Calculated properties

harmonic transition-state theory on optB88-vdW//rev-vdW-DF2 gives the reaction CH3C(CH)OH* → CH3C(C)OH* + H* on Ir(100) (remark: the same calculation in rev-vdW-DF2 missed its lab check on barriers) a 200 °C forward rate constant, log10(k/s⁻¹) of 7.1, a 300 °C forward rate constant, log10(k/s⁻¹) of 8.2, a 400 °C forward rate constant, log10(k/s⁻¹) of 9.0 and a log₁₀(k_−1/s⁻¹), reverse step, per site with θ = 1 for each reacting adsorbate, T = 300 °C of 1.2. PBEsol (partly with r2SCAN force constants) + T-matrix and Boltzmann transport gives Pd on Si's site in 4H-SiC (space group P63mc) (4H polytype, hexagonal (h) Si site, charge +2, no free-carrier scattering, 1e20 defects/cm³, 300 K, relaxation-time approximation) (remark: the same calculation in r2SCAN missed its lab check on dopants that give free carriers; the defect's scattering is probably a little low; from a small supercell, whose images affect the defect strongly) an upper cutoff frequency for 50% of the cumulative phonon thermal conductivity of 2.6 THz and a phonon mean free path (MFP) at which cumulative κ reaches 50% of the total of 1000 nm. DFT-HSE06 gives the H-F pair (H<sub>i</sub>–F<sub>O</sub>) in low quartz (SiO<sub>2</sub>) (net spin 0 μB at charge +2 and 1 μB at charge +1, in a metastable form at charge +1) (remark: one charge is never the lowest (negative U); the pair isn't bound at some charges; from an extrapolated curve; such values missed their lab check) a relaxation energy in charge state +1, from the equilibrium geometry of charge state +2 of 3.24 eV. PBE0-D4//rev-vdW-DF2 predicts that crystalline OsOF<sub>5</sub> (molecular crystal, space group Pna21, 4 formula units per primitive cell) (remark: the same calculation in rev-vdW-DF2 missed its lab check on differences between like compounds; melting and decomposition are ignored) has a base-10 logarithm of the vapor pressure in Pa at -125 °C of -1.8, a base-10 logarithm of the vapor pressure in Pa at -75 °C of 2.3, a base-10 logarithm of the vapor pressure in Pa at -25 °C of 4.7, a base-10 logarithm of the vapor pressure in Pa at 25 °C of 6.2 and a temperature at which the vapour pressure of the solid reaches 1 Torr of 196 K. optB88-vdW//rev-vdW-DF2 predicts that CH3Cl adsorbed on Al/Ru-terminated RuAl(110) (remark: the same calculation in rev-vdW-DF2 missed its lab check on binding energies) has a Gibbs free energy change on adsorption (harmonic) at 200 °C and 10 Pa of 0.39 eV, a Gibbs free energy change on adsorption (harmonic) at 300 °C and 10 Pa of 0.61 eV and a Gibbs free energy change on adsorption (harmonic) at 400 °C and 10 Pa of 0.82 eV. HSE06 on r2SCAN geometries predicts that an O atom (bonded to 2 In and 2 Zn; 3.15 Å from the defect) at interstitial H (charge -1; as H on metal; nearest metals In at 1.8 Å, In at 1.9 Å, Zn at 2.6 Å, In at 3.2 Å and Zn at 3.5 Å) in amorphous In-Zn oxide (In:Zn = 2:1) (remark: such values missed their lab check; a learned potential made the glass; usually not the lowest form at this charge; the sign means little, as η is near 1) has a ¹⁷O C_Q of 1.44 MHz. LAK on r2SCAN geometries predicts that an O atom (of a hydroxyl; neighbours Ga at 1.89 Å (which has 5 O), In at 2.10 Å (6 O), Zn at 2.27 Å (5 O); H at 0.990 Å; 0.99 Å from the defect) at interstitial H (charge +1; as a hydroxyl; nearest metals Ga at 2.4 Å, Ga at 2.5 Å, Ga at 2.6 Å, In at 2.8 Å and Zn at 2.8 Å) in amorphous multicomponent oxide with In, Ga and Zn cations in a mole ratio of 2:3:1 (remark: such values missed their lab check; a learned potential made the glass) has a ¹⁷O C_Q of -5.16 MHz and an asymmetry η<sub>Q</sub> of the quadrupole coupling tensor of 0.54. r2SCAN+rVV10 gives N<sub>2</sub> on the clean rutile TiO<sub>2</sub>(110) surface (coverage 0.87 per nm², intact) (remark: depends on the slab's thickness) an adsorption energy, defined as E(adsorbate/surface) − E(surface) − E(free adsorbate) of -0.38 eV. DFT-r2SCAN predicts that Al on Ga's site next to a vacancy of Ga in InGaZnO4 (space group P2/m) (with its cations ordered, net spin 1 μB at charge 0 and 0 μB at charge -1) (remark: the spin is unsure; one charge is never the lowest (negative U); this method missed its lab check) has a (0/-) acceptor level above the valence band of 0.81 eV and a (0/-) acceptor level below the conduction band of 0.98 eV. transition-state theory on RPBE//r2SCAN+rVV10 predicts that the reaction PHC(CH3)3* → PH* + H* + CH2C(CH3)2(g) (β-hydride elimination; the group's β H atom goes to a surface As atom that is three or more bonds from its site) at two bonded surface atoms (Ga-PHC(CH3)3 and As-H) on GaAs (110) surface, otherwise clean (1.35 nm² cell) (remark: not checked against measurements; a higher saddle may lie on the way; this method's largest rise lies between other states) has a lg(k/s⁻¹) at 400 °C of -2.8, a lg(k/s⁻¹) at 550 °C of 0.2 and a lg(k/s⁻¹) at 700 °C of 2.3. DFT-r2SCAN predicts that S on O's site next to Sn on Hf's site in monoclinic HfO2 (space group P21/c) (charge +4, at a 3-fold site of O, C1 symmetry) has a ⟨d(S–O)⟩ over 2 O neighbors of the defect S of 1.566 Å and a total spin magnetic moment of 0 Bohr magnetons. BEEF-vdW on rev-vdW-DF2 geometries gives an ordered monolayer of the thiol C18H38S (R-SH → RS* + H*, R = octadecyl, H* on a surface anion) on bare monoclinic ZrO2(001) (remark: not checked against measurements; the surface may rebuild to a lower form; a small difference, which magnifies errors; at one density or more, includes a rearrangement of the surface) a reaction energy ΔE<sub>r</sub> per molecule inserted into the monolayer (from 2.48 to 3.73 molecules/nm², negative if downhill) of -1.8 eV. DFT-HSE06 gives the Se-Pt pair (Se<sub>Si</sub>–Pt<sub>Si</sub>) in diamond cubic Si (space group Fd-3m) (charge +1, spin 1/2, about C1 symmetry, nucleus: Si with 4 Si at 2.35 to 2.36 Å, 5.97 Å from the atom with the most spin) (remark: sensitive to the k-mesh; rough, as it's sensitive to the k-mesh; the isotropic part lacks core polarization) a ²⁹Si principal hyperfine coupling constant (smallest in magnitude) of -18.8 MHz, an intermediate-magnitude principal value of the ²⁹Si hyperfine tensor of -19.4 MHz and a ²⁹Si principal hyperfine coupling constant of largest magnitude of -29.8 MHz. DFT-r2SCAN predicts that Si on Ga's site near the interface of SiO2 on the polar faces of GaN (3.3 Å into the GaN from interface 1, the Ga face, (0001), of GaN against SiO2, at a site bonded to 4 N) (remark: one site in one model; one charge is only metastable; the same calculation in HSE06 missed its lab check) has an energy of the 0/-1 transition level relative to the valence-band edge of GaN of 2.98 eV. r2SCAN+rVV10//rev-vdW-DF2 predicts that Al(C<sub>2</sub>H<sub>5</sub>)<sub>3</sub> on Al<sub>3</sub>Ta(110) with Al termination and an F precoverage of 15.1 per nm² (1.4 nm² cell) (remark: the same calculation in rev-vdW-DF2 missed its lab check on clean surfaces; the surface itself rearranges; the layer has a lower arrangement that the search missed; the search may have missed a lower arrangement of the layer; may include a further rebuilding of the surface) has an energy of adsorption (negative = exothermic) of -1.13 eV. r2SCAN on r2SCAN+rVV10 geometries predicts that a C atom (in C12H30HfN3; bonded to 2 H, N and C; one of 6 alike) of reacted Hf(NEt2)4 (split into C12H30HfN3 (on O) and C4H10N (on Mo)) on Mo(110) surface with a 1/2 ML (2×1) oxygen overlayer in threefold sites (coverage 0.55 per nm²) (remark: other products may be lower) has a C Bader charge (ground state) of 0.43 e, a Q<sub>Bader</sub> of C (final state, incl. core-hole charge) of -0.72 e, a change in adsorbate Bader electron population from the ground state to the core-hole state (overestimates electron transfer) of 0.39 and a difference between the highest and lowest initial-state C 1s shifts of like atoms of 0.47 eV. TASK predicts that Al substituting for Ga, with F added, near the a-HfO<sub>2</sub>/a-InGaZnO<sub>4</sub> interface (1.0 Å into the amorphous InGaZnO4 from interface 1) (remark: one site in one model; a metastable level in HSE06; the glass itself may hold the carrier; the passivant doesn't stay bonded at the defect; includes a wider rearrangement of the stack; the same calculation in HSE06 missed its lab check) has a trap energy E<sub>T</sub> − E<sub>V</sub> for the 0/-1 transition, with respect to the a-InGaZnO<sub>4</sub> valence band of 0.88 eV. r2SCAN with half a core hole predicts that an O atom (neighbours Ga at 1.83 Å (which has 4 O), Zn at 1.89 Å (3 O), In at 2.11 Å (5 O); 3.67 Å from the defect) at an O vacancy (charge +2; the missing O was bonded to 1 In and 2 Zn; nearest metals Zn at 2.0 Å, Zn at 2.4 Å, In at 2.7 Å, Ga at 3.1 Å and Ga at 3.5 Å) in amorphous multicomponent oxide with In, Ga and Zn cations in a mole ratio of 1:1:2 (1 eV broadening, energy scale calibrated to ZnO's measured peak) (remark: such values missed their lab check; a learned potential made the glass) has an O K-edge XAS peak position (5th of 5 peaks) of 547.2 eV. DFT-HSE06 gives the H-Al pair (H<sub>i</sub>–Al<sub>Mg</sub>) in MgO (space group Fm-3m) (charge +1, spin 1/2, about Cs symmetry, nucleus: Mg with 1 H at 1.87 Å and 6 O at 2.07 to 2.20 Å, 1.87 Å from the atom with the most spin, mean of 2 alike) (remark: this charge is never the stable one) a ²⁵Mg nuclear quadrupole coupling constant of -1.72 MHz, an asymmetry of the EFG tensor of 0.87, an atomic spin population (Voronoi partitioning) of -0.001 electrons, a l = 0 projected spin population in the atom's PAW sphere of -0.001 electrons and a N<sub>d</sub>↑ − N<sub>d</sub>↓ in the atom's PAW sphere of 0.002 electrons. r2SCAN+rVV10 on r2SCAN geometries predicts that a single Pb impurity in carbon-doped silicon oxide (SiCOH) with 25% CH<sub>2</sub> bridging (charge +2, Fermi level at mid-gap, mean over cells' lowest sites) (remark: not checked against measurements; the glass is a bond-switching model) has an E<sub>sol</sub> vs. bulk Pb of 3.24 eV and a dissolution energy with respect to a free Pb atom of 0.14 eV. rev-vdW-DF2 predicts that the reaction Cu(hfac)(cod)(g) + 3/8 Si2H6(g) → Cu(s) + 3/4 SiH3OC(CF3)(CHC(CF3)(O))(g) + 5/8 cyclo[CH2CHCHCH2CHCHCHCH](g) + 3/8 cyclo[CHCHCHCHCHCHCHCH](g) + 3/8 C2H4(g) + 1/2 CO(g) + 3/2 HF(g) (cod: 1,5-cyclooctadiene, hfac: hexafluoroacetylacetonate) (remark: this method missed its lab check, putting depositions too far uphill) has an E<sub>elec</sub>(products) − E<sub>elec</sub>(reactants) of 1.28 eV, a reaction free energy ΔG(T = 200 °C, p<sub>i</sub> = 1 bar for each gas) of -1.08 eV, a reaction free energy ΔG(T = 300 °C, p<sub>i</sub> = 1 bar for each gas) of -1.53 eV and a reaction free energy ΔG(T = 400 °C, p<sub>i</sub> = 1 bar for each gas) of -1.98 eV. LAK on r2SCAN geometries gives an O atom (bonded to 2 Ga and 1 Zn; 3.45 Å from the defect) at an O vacancy (charge 0; the missing O was bonded to 2 Ga and 1 Zn; nearest metals Zn at 1.4 Å, Ga at 1.7 Å, Ga at 3.0 Å, Ga at 3.1 Å and Ga at 3.4 Å) in amorphous Ga-Zn-O with Ga:Zn = 1:1 (remark: such values missed their lab check; a learned potential made the glass) a ¹⁷O C_Q of 4.96 MHz. DFT-r2SCAN gives a Hg-for-Al substitution in alpha-Al<sub>2</sub>O<sub>3</sub> (net spin 1 μB at charge +2 and 2 μB at charge +1) (remark: one charge would lose its carrier to a band) a mass-weighted displacement ΔQ between charge states +2 and +1 of 1.40 amu^½ Å and a largest shift in atomic position between the relaxed +2 and +1 charge states of 0.08 Å. ωB97X-D3(BJ) predicts that the Si(OCH<sub>2</sub>)(OCH<sub>3</sub>)<sub>3</sub> + OH abstraction channel of the gas-phase O + Si(OCH<sub>3</sub>)<sub>4</sub> reaction has a ΔS of reaction at 1 bar and 298 K of 38.3 J/(mol K) and a ΔZPE_rxn of -15.6 kJ mol⁻¹.